SnGaPt4 in P4/mmm, tetragonal / MACE-MPA-0 (machine-learned potential) / bulk modulus: 150 GPa
Al3AgTi2 in Cmmm, orthorhombic / DFT-HSE06 / bulk modulus: 117 GPa